First-principles data

[WC] ordered Ga0.2In0.8As0.2P0.2Sb0.6 in Pm, No. 6: theoretical band gap = 0.0 eV
[HSE06+D3(BJ)] Bi2OSF2 in Pmc21, No. 26, Ti on the Bi site (Ti_{Bi}) (7-fold site), 1 in 8: theoretical widest gap near the Fermi level = 1.947 eV, theoretical gap between filled and empty levels = 0.869 eV, net spin moment of the cell = 1 μB, largest spin moment on one atom = 0.229 μB
[PBEsol+DMFT] LaNiSiN in P4/nmm, No. 129: largest lasting moment of a d shell in the paramagnet = 0.069 μB, largest instantaneous moment of a d shell = 0.985 μB, mass enhancement of the quasiparticles = 1.139
[HSEsol+SOC] LaYPS in R3m, No. 160, (11-20) slab, 10.1 Å film: density of states within about 0.2 eV of the Fermi level = 0.323 states/eV per atom